Compound; Space group; Case; Method; Remark; Result
Fe6Pt3PdNi2; P4/mmm; -; HISS; -; "DOS near EF (about ±0.4 eV) 0.355 states/eV per atom; spin polarization ratio near the Fermi energy -43.39 %; highest spin magnetic moment among all atomic sites 3.419 μ_B"
monoclinic IrBa₃O₆; C2/m; (010) facet, slab thickness = 9.0 Å; DFT-r2SCAN; "not the ground state; doubtful: the cells may differ in a second way, such as a distortion that only some of them made, so their differences needn't come from the stated change"; electron affinity (EA) 4.01 eV
HfSi2; C2/c; Zn substituting for Hf, 1 in 10; DFT-HSE06; -; substitution energy E_sub 3.97 eV
tetragonal CuRu₂Ti₃; P4/mmm; (101) facet, slab thickness = 8.7 Å; vdW-DF3-opt2; -; theoretical E_gap 0.00 eV
Ni5Si; -; (010) film, about 11 Å thick, with Co for the outermost Ni; HSE12s; -; net magnetic moment μ 0.89 μB/atom
monoclinic ordered Mo₀.₅W₀.₅Pt₂; C2/m; -; PET-OMAD-S (machine-learned potential); -; mixing energy relative to WPt₂ and MoPt₂ in the Immm structure -0.047 meV atom⁻¹
perovskite zinc metagermanate; Pnma; gallium substituting for germanium, 1 out of 8; r2SCAN+D3(BJ)-ATM; -; "theoretical largest gap near EF 2.874 eV; theoretical gap between the highest occupied and lowest unoccupied levels 0.000 eV"
tetragonal ZnLaCa; I4mm; (100) facet, slab thickness = 9.0 Å; SevenNet-l3i5 (machine-learned potential); -; surface energy 0.52 J m-2
Y₂C (diyttrium carbide); -; (112̄0) thin film, thickness ≈ 7 Å; MGGAC; -; DOS near EF (about ±0.2 eV) 0.596 states/eV per atom
orthorhombic Sr₃BaSe₃Te; Immm; -; PET-OMAD-S (machine-learned potential); -; "isotropic aggregate VS 2.191 km/s; Debye temperature from elastic constants 225.9 K"
tetragonal CuAuCo₂N; P4/mmm; -; DFT-r2SCAN; -; mean atomic volume 11.5 Å^3/atom
rhombohedral Ga₃InBP₅; R3m; (112̄0) facet, slab thickness = 3.8 Å; DFT-r2SCAN; -; surface energy 0.48 J m-2
orthorhombic Ga₃PtHf₄; Pmm2; neutral gallium vacancy (site 3 of 3), 32-atom supercell; DFT-r2SCAN; -; DOS near EF (about ±0.4 eV) 0.580 states/eV per atom
orthorhombic AlAu₄Pd; Amm2; -; SevenNet-0 (machine-learned potential); "doubtful: it relaxed to a cell whose proportions differ from the given one's by over 8%; without LO-TO splitting"; highest Γ-point phonon frequency 159 cm-1
monoclinic cesium tetraiodocadmate; P2₁/m; neutral iodine vacancy (3-fold site), vs. pure elements, 28 atoms/cell; DFT-PBEsol; -; formation energy E_f 2.62 eV
orthorhombic MoSTe; Pmmn; 2D sheet, 2 ML; DFT (LDA); -; electron affinity (EA) 4.29 eV
monoclinic Hg₄Cd₃ZnTe₈; Cm; -; Stillinger-Weber (force field); -; bulk modulus 44 GPa
tetragonal Sn₄InPd₃La₂; P4̄m2; neutral palladium vacancy (5-fold site), 30-atom supercell; r2SCAN+SOC; -; DOS near EF (about ±0.4 eV) 0.425 states/eV per atom
NbW3Al2N6; P1; neutral C interstitial, 36-atom cell, from the pure elements; r2SCAN+SOC; doubtful: it includes the strain energy of another functional's geometry; formation energy E_f 1.16 eV
tetragonal Ga₂La₂Mg; P4/mbm; zinc substituting for gallium, 1 out of 12; DFT (LDA); doubtful: the cell isn't fully relaxed; DOS near EF (about ±0.4 eV) 1.042 states/eV per atom
tetragonal Pd₆MnHf; P4/mmm; neutral palladium antisite on the manganese site, vs. pure elements, 32 atoms/cell; r2SCAN+rVV10; -; formation energy E_f 1.53 eV
Sc3In2Al3N8; P3m1; neutral In vacancy (site 2 of 2), 48-atom cell; DFT-HSE06; -; "theoretical gap between the highest occupied and lowest unoccupied levels 1.013 eV; cell spin magnetic moment 3 μ_B; highest spin magnetic moment among all atomic sites 0.639 μ_B"
AuCu4Sn3; Pmm2; Ag substituting for Au, 1 in 4; DFT-HSE06; -; substitution energy E_sub 0.29 eV
tetragonal AlRu₄Sc₂Mg; P4/mmm; -; DFT-r2SCAN; -; DOS near EF (about ±0.4 eV) 0.938 states/eV per atom
rhombohedral Ni₅PtCo; R3m; (112̄0) facet, slab thickness = 6.4 Å; EAM (force field); -; surface energy 2.20 J m-2
monoclinic ordered HgS₀.₆Se₀.₄; C2; (100) facet, slab thickness = 9.5 Å; DFT-PBEsol; -; "average nearest-neighbour interatomic distance 2.440 Å; slab thickness d between the centres of the outermost atoms 9.328 Å; closest atom–atom distance 2.317 Å"
CaMg5Y4; P4/mmm; neutral Y-on-Mg antisite (site 1 of 3), 40-atom cell; DFT-r2SCAN; -; "mean radial displacement of the defect's first coordination shell (positive outward) 0.104 Å; largest host-atom relaxation distance 0.125 Å"
orthorhombic ordered Sn₀.₀₆₂₅Si₀.₄₃₇₅Ge₀.₅; Amm2; neutral silicon vacancy (site 4 of 4), vs. pure elements, 32 atoms/cell; PET-MAD-S 1.6 (machine-learned potential); -; formation energy E_f 2.54 eV
AlIn8As9; R3m; far pair; DFT-r2SCAN; -; defect pairing energy (negative when pairing is favourable) -0.054 eV
tetragonal ordered Zr₀.₂₅Ti₀.₇₅N; I4/mmm; -; r2SCAN+rVV10; -; DOS near EF (about ±0.2 eV) 0.410 states/eV per atom
monoclinic Ti₄S₆TeSe; Cm; -; optB88-vdW; -; DOS near EF (about ±0.4 eV) 0.320 states/eV per atom
orthorhombic Al₃TiRh₆Ir₆; Fmm2; -; DFT-r2SCAN; -; formation energy -0.51 eV atom⁻¹